First-principles data

mBEEF run on CsReF6 (R-3), Br substituting for F, 1 in 18 finished: net spin moment of the cell = 6 μB, largest spin moment on one atom = 1.628 μB